{"formula": "WSi2", "case": "step edge parallel to [1-10] between (110) terraces, C11b type, unreconstructed surface, single-layer step", "xc": "GGA-PBEsol", "remark": "not checked against measurements; not converged with the slab's thickness or the k-mesh; the unreconstructed terrace may be unstable against steps; not resolved from the numerical error", "step-step repulsion coefficient A (in an energy per length of A/w² for terraces of width w) [meV Å]": -625}
{"formula": "cubic Mo", "sg": "#229", "case": "step edge parallel to [-111] between (211) terraces, no reconstruction, monolayer-high", "xc": "RPBE on rescaled PBEsol geometries", "remark": "not checked against measurements; not resolved from the numerical error", "step-step repulsion coefficient A (in an energy per length of A/w² for terraces of width w) [meV Å]": -259}
{"formula": "Al", "sg": "Fm-3m", "case": "open step along [11-2] on the (111) surface, unreconstructed, one layer high", "xc": "RPBE on rescaled PBEsol geometries", "remark": "not checked against measurements; not resolved from the numerical error", "step-step repulsion coefficient A (in an energy per length of A/w² for terraces of width w) [meV Å]": 19}